First-principles data

Within r²SCAN+D4, Ho₄Ir₃ in R-3m is found to have a width of the hyperbolic range of photon energy of 0.00 eV, a chroma C* of 10, a lightness L* of 78, a redness a* of 0.00, a yellowness b* of 10 and a least plasma energy over polarisations of 3.86 eV. Within r²SCAN, TbZnSn₂ in P4/nmm is found to have a width of the hyperbolic range of photon energy of 0.00 eV, a chroma C* of 3, a lightness L* of 79.3, a redness a* of 0.00, a yellowness b* of -3 and a least plasma energy over polarisations of 3.86 eV. FeB-type HfB in Pnma was studied in r²SCAN, where its width of the hyperbolic range of photon energy equals 0.00 eV, its chroma C* equals 1, its lightness L* equals 71, its redness a* equals 0.00, its yellowness b* equals 1 and its least plasma energy over polarisations equals 3.86 eV. Within r²SCAN, V₅Ge₃ in I4/mcm is found to have a width of the hyperbolic range of photon energy of 0.00 eV, a chroma C* of 3, a lightness L* of 78, a redness a* of 3, a yellowness b* of 2 and a least plasma energy over polarisations of 1.09 eV. Within r²SCAN, Nb₆FeAl in Pm-3 is found to have a width of the hyperbolic range of photon energy of 0.00 eV, a chroma C* of 4, a lightness L* of 84, a redness a* of 0.00, a yellowness b* of 4 and a least plasma energy over polarisations of 2.95 eV. LaSnGe in Cmcm was studied in r²SCAN, where its width of the hyperbolic range of photon energy equals 0.00 eV, its chroma C* equals 3, its lightness L* equals 75, its redness a* equals 0.00, its yellowness b* equals 3.3 and its least plasma energy over polarisations equals 1.54 eV. Fe₅Pt₄ in I4/mmm was studied in r²SCAN, where its width of the hyperbolic range of photon energy equals 0.00 eV, its chroma C* equals 1, its lightness L* equals 82, its redness a* equals 1, its yellowness b* equals -1 and its least plasma energy over polarisations equals 5.41 eV. Within r²SCAN, HfMoGe in Pnma is found to have a width of the hyperbolic range of photon energy of 0.00 eV, a chroma C* of 2, a lightness L* of 77, a redness a* of -2, a yellowness b* of 2 and a least plasma energy over polarisations of 2.81 eV. Sc₅SiSe₄ in I4/m was studied in r²SCAN, where its width of the hyperbolic range of photon energy equals 0.00 eV, its chroma C* equals 5, its lightness L* equals 62, its redness a* equals -5, its yellowness b* equals -1 and its least plasma energy over polarisations equals 3.70 eV. La₄GeP₂ in Cmcm was studied in r²SCAN, where its width of the hyperbolic range of photon energy equals 0.00 eV, its chroma C* equals 4, its lightness L* equals 65, its redness a* equals 2, its yellowness b* equals -3 and its least plasma energy over polarisations equals 0.81 eV. Within r²SCAN+rVV10, Hf₂NbTc₃ in P4/mmm is found to have a width of the hyperbolic range of photon energy of 0.00 eV, a chroma C* of 6, a lightness L* of 75, a redness a* of 0.00, a yellowness b* of -6 and a least plasma energy over polarisations of 5.93 eV. Within r²SCAN, TbGa in Cmcm is found to have a width of the hyperbolic range of photon energy of 0.00 eV, a chroma C* of 6, a lightness L* of 72, a redness a* of 0.00, a yellowness b* of 6 and a least plasma energy over polarisations of 2.52 eV. Within r²SCAN, Os₃Si₇ in Im-3m is found to have a width of the hyperbolic range of photon energy of 0.00 eV, a chroma C* of 6, a lightness L* of 58.3, a redness a* of 4, a yellowness b* of -5 and a least plasma energy over polarisations of 2.47 eV. Within r²SCAN, CrB-type ScGa is found to have a width of the hyperbolic range of photon energy of 0.00 eV, a chroma C* of 8, a lightness L* of 74, a redness a* of 3, a yellowness b* of 7 and a least plasma energy over polarisations of 2.90 eV. Within r²SCAN, ThBiSb in P4/nmm is found to have a width of the hyperbolic range of photon energy of 0.00 eV, a chroma C* of 7, a lightness L* of 72, a redness a* of 3, a yellowness b* of -6 and a least plasma energy over polarisations of 2.64 eV. Sn₄SbTe₃ in R-3m was studied in r²SCAN, where its width of the hyperbolic range of photon energy equals 0.00 eV, its chroma C* equals 4, its lightness L* equals 89, its redness a* equals 3, its yellowness b* equals -2 and its least plasma energy over polarisations equals 4.00 eV. ZrNbN₂ in R-3m was studied in r²SCAN, where its width of the hyperbolic range of photon energy equals 0.02 eV, its chroma C* equals 5, its lightness L* equals 93, its redness a* equals 0.00, its yellowness b* equals 5 and its least plasma energy over polarisations equals 6.63 eV. Ti₅Au₂C₃ in R-3m was studied in r²SCAN, where its width of the hyperbolic range of photon energy equals 0.00 eV, its chroma C* equals 1, its lightness L* equals 75, its redness a* equals 0.00, its yellowness b* equals 1 and its least plasma energy over polarisations equals 2.80 eV. NiAs-type CrSb in P6₃/mmc was studied in r²SCAN, where its width of the hyperbolic range of photon energy equals 0.00 eV, its chroma C* equals 2, its lightness L* equals 76, its redness a* equals -2, its yellowness b* equals 2 and its least plasma energy over polarisations equals 2.92 eV. CdSnSe in Cmme was studied in r²SCAN+rVV10, where its width of the hyperbolic range of photon energy equals 0.00 eV, its chroma C* equals 3, its lightness L* equals 83, its redness a* equals -2, its yellowness b* equals -2 and its least plasma energy over polarisations equals 4.05 eV. Sc₂Si in Pnma was studied in r²SCAN+rVV10, where its width of the hyperbolic range of photon energy equals 0.00 eV, its chroma C* equals 2, its lightness L* equals 75, its redness a* equals -2, its yellowness b* equals -1 and its least plasma energy over polarisations equals 1.26 eV. Within r²SCAN+rVV10, Pd₅Pt₂ in C2/m is found to have a width of the hyperbolic range of photon energy of 0.00 eV, a chroma C* of 4, a lightness L* of 89, a redness a* of 1, a yellowness b* of 4 and a least plasma energy over polarisations of 5.79 eV. Within r²SCAN, Cr2TiTe4 in C2/m is found to have a width of the hyperbolic range of photon energy of 0.00 eV, a chroma C* of 5, a lightness L* of 63, a redness a* of 0.00, a yellowness b* of -5 and a share of sunlight that a flat surface absorbs of 61 %. Within r²SCAN, kravtsovite (PdAg₂S) is found to have a width of the hyperbolic range of photon energy of 0.01 eV, a chroma C* of 1, a lightness L* of 69, a redness a* of 0.00, a yellowness b* of -1 and a least plasma energy over polarisations of 1.14 eV. Sc₂S in P4/nmm was studied in r²SCAN, where its width of the hyperbolic range of photon energy equals 0.00 eV, its chroma C* equals 15, its lightness L* equals 72, its redness a* equals 7, its yellowness b* equals 13 and its least plasma energy over polarisations equals 2.13 eV. Within r²SCAN+rVV10, MgSnBi₂ in I-42d is found to have a width of the hyperbolic range of photon energy of 0.00 eV, a chroma C* of 5, a lightness L* of 68, a redness a* of -1, a yellowness b* of -5 and a share of sunlight that a flat surface absorbs of 58 %. Within r²SCAN, Mg₃TiNi₂ in Fd-3m is found to have a width of the hyperbolic range of photon energy of 0.00 eV, a chroma C* of 5, a lightness L* of 82.5, a redness a* of -3, a yellowness b* of -3 and a least plasma energy over polarisations of 2.67 eV. SrBiMn₂O₆ in I4mm was studied in r²SCAN+rVV10, where its width of the hyperbolic range of photon energy equals 0.00 eV, its chroma C* equals 17, its lightness L* equals 41, its redness a* equals 16, its yellowness b* equals -7 and its least plasma energy over polarisations equals 3.22 eV. Hf₂CuGa₃ in Cm was studied in r²SCAN, where its width of the hyperbolic range of photon energy equals 0.00 eV, its chroma C* equals 2, its lightness L* equals 74, its redness a* equals 2, its yellowness b* equals -1 and its least plasma energy over polarisations equals 3.00 eV. Ta₂S in C2/m was studied in r²SCAN, where its width of the hyperbolic range of photon energy equals 0.00 eV, its chroma C* equals 3, its lightness L* equals 77.2, its redness a* equals 1, its yellowness b* equals 3 and its least plasma energy over polarisations equals 2.39 eV. Within r²SCAN, FeSn₂ in I4/mcm is found to have a width of the hyperbolic range of photon energy of 0.00 eV, a chroma C* of 3, a lightness L* of 84, a redness a* of 1, a yellowness b* of -3 and a least plasma energy over polarisations of 2.57 eV. Within r²SCAN, V2SnC MAX phase in P63/mmc is found to have a width of the hyperbolic range of photon energy of 0.00 eV, a chroma C* of 3, a lightness L* of 73.2, a redness a* of 3, a yellowness b* of 0.0 and a least plasma energy over polarisations of 3.69 eV.